{"compound": "BaZrO3", "space_group": "Pm-3m", "system": "cubic perovskite structure, in tension along [111], other stresses relaxed", "method": "DFT (r2SCAN)", "remark": "on a k-mesh that may miss the band edges; past the first instability in r2SCAN", "theoretical E_gap (tensile strain = 37.5%) [eV]": 0.73, "theoretical E_gap (tensile strain = 40%) [eV]": 0.57, "theoretical E_gap (tensile strain = 42.5%) [eV]": 0.41, "theoretical E_gap (tensile strain = 45%) [eV]": 0.25, "theoretical E_gap (tensile strain = 47.5%) [eV]": 0.11, "theoretical E_gap (tensile strain = 50%) [eV]": 0.00}
{"compound": "GaSb", "space_group": "F4̄3m", "system": "in tension along [211], other stresses relaxed", "method": "DFT (r2SCAN)", "remark": "on a k-mesh that may miss the band edges", "theoretical E_gap (tensile strain = 22.5%) [eV]": 0.00}
{"compound": "Si₂N₂O", "space_group": "Cmc2₁", "system": "sinoite structure, axes c < b < a, in tension along [010], other stresses relaxed", "method": "DFT (r2SCAN)", "remark": "on a k-mesh that may miss the band edges", "theoretical E_gap (tensile strain = 0%) [eV]": 5.64, "theoretical E_gap (tensile strain = 1%) [eV]": 5.61, "theoretical E_gap (tensile strain = 2.5%) [eV]": 5.55, "theoretical E_gap (tensile strain = 5%) [eV]": 5.43, "theoretical E_gap (tensile strain = 7.5%) [eV]": 5.27, "theoretical E_gap (tensile strain = 10%) [eV]": 5.00}
{"compound": "Si₃N₄", "space_group": "P31c", "system": "α-Si3N4-type structure, in tension along [2-1-10], other stresses relaxed", "method": "DFT (r2SCAN)", "remark": "on a k-mesh that may miss the band edges", "theoretical E_gap (tensile strain = 0%) [eV]": 5.34, "theoretical E_gap (tensile strain = 1%) [eV]": 5.24, "theoretical E_gap (tensile strain = 2.5%) [eV]": 5.08, "theoretical E_gap (tensile strain = 5%) [eV]": 4.83, "theoretical E_gap (tensile strain = 7.5%) [eV]": 4.35, "theoretical E_gap (tensile strain = 10%) [eV]": 3.77}